DFT results

| compound | space group | system | functional | remark | result | experimental value |
|---|---|---|---|---|---|---|
| Ba4AsI5 | C2/m | - | PET-OMat-S (machine-learned potential) | without LO-TO splitting | highest optical phonon frequency at Γ 127 1/cm | - |
| FeTaTeSe2 | Pm | - | rev-vdW-DF2 | not the ground state; doubtful: it includes the strain energy of another functional's geometry | formation energy referenced to the P21/m phases of FeTaTe3 and FeTaSe3 21.26 meV atom⁻¹ | - |
| Ti2Ag | I4/mmm | -1% uniaxial strain along [001] | DFT-LDA | - | electronic DOS in a window of about ±0.2 eV centered on the Fermi energy 0.692 states/eV per atom; mean Fermi speed 3.267 10⁵ m/s | - |
| rhombohedral ordered MgS0.2Se0.2Te0.6 | R3m | - | HISS | - | calculated band gap E_g 2.95 eV | - |
| monoclinic NaHClBr | Cm | biaxially strained by +0.75% in the (100) plane | AM05 | - | atomic volume 27.3 Å3/atom | - |
| trigonal ZrGe2O6 | P-31m | - | DFT-LDA | without LO-TO splitting | highest optical phonon frequency at Γ 771 1/cm | - |
| orthorhombic SrLuAuS3 | Cmcm | - | DFT (PBEsol) | - | atomic volume 21.4 Å3/atom | - |
| GaAsS3Se | P1 | - | r2SCAN+D3(BJ) | - | mean high-frequency relative permittivity 5.766; direction-averaged n(0) 2.401 | - |
| rhombohedral InGeTe2 | R-3m | - | DFT (PBEsol) | - | a-axis lattice constant 4.267 Å; c lattice constant 20.85 Å; ρ 6.708 g/cm³; mean distance to the closest neighbouring atom 2.988 Å; distance from tellurium to the closest atom in its first coordination shell 2.961 Å; distance from tellurium to the furthest atom in its first coordination sphere 3.070 Å | - |
| triclinic H3BOF4 | P-1 | at 3 GPa | r2SCAN+D3(BJ) | - | minimum optical phonon frequency ω_min at the Γ point (imaginary modes negative) 98.15 1/cm | - |
| orthorhombic ordered Ga0.5Al0.5N | Pmn21 | - | PBEsol+D3(BJ) | - | atomic volume 10.7 Å3/atom | - |
| MgCd4Te3S2 | Cm | - | PET-OMat-S (machine-learned potential) | - | ΔH_f -0.62 eV atom⁻¹ | - |
| trigonal La3As2P | P-3m1 | - | vdW-DF3-opt2 | - | atomic volume 28.5 Å3/atom | - |
| orthorhombic WO3 | Pbcn | at 12 GPa | SevenNet-0 (machine-learned potential) | without LO-TO splitting | highest optical phonon frequency at Γ 1055 1/cm | - |
| trigonal WSi2C3 | P3m1 | - | RPA@r2SCAN | - | ΔH_f 0.12 eV atom⁻¹ | - |
| rhombohedral GaBAs2 | R3m | at 2.5 GPa | r2SCAN meta-GGA | - | atomic volume 17.7 Å3/atom | - |
| Fr2KScBr2Cl4 | I4/mmm | - | r2SCAN meta-GGA | without LO-TO splitting | highest optical phonon frequency at Γ 300 1/cm | - |
| triclinic VN2F4 | P-1 | - | rVV10 | doubtful | cell length b 4.665 Å; c lattice constant 7.461 Å | - |
| trigonal CdO | P3m1 | - | mTASK | - | calculated band gap E_g 0.98 eV | CdO (Fm-3m): optical gap 2.1 eV (mostly optical data, may exceed electronic gap) |
| Sr2AuO2Cl | R-3m | - | DFT (PBEsol) | - | C33 83.69 GPa; C44 14.24 GPa; Poisson's ratio (Voigt–Reuss–Hill average) 0.351; speed of sound (longitudinal, polycrystalline) 3.735 km/s; transverse acoustic velocity v_T in polycrystalline form 1.790 km/s; Θ_D (elastic) 215.1 K | - |
| Ga4PAsSb2 | Pmm2 | -1.5% uniaxial strain along [010] | rSCAN | - | calculated minimum direct band gap 0.274 eV | - |
| tetragonal ordered Cs0.5Rb0.5CdP | P4mm | - | mTASK | - | calculated minimum direct band gap 1.420 eV | - |
| monoclinic ordered PbMgSe0.5S0.5Te | Pm | - | DFT (PBEsol) | without LO-TO splitting | highest optical phonon frequency at Γ 241 1/cm | - |
| monoclinic K2Cd2OSe2 | C2/m | biaxially strained by +3% in the (010) plane, cell otherwise fixed | HSE06 hybrid DFT | - | calculated minimum direct band gap 2.098 eV; ΔE vs. the undeformed cell 8.319 meV atom⁻¹; avg. in-plane stress (+ = tension) 1.608 GPa | - |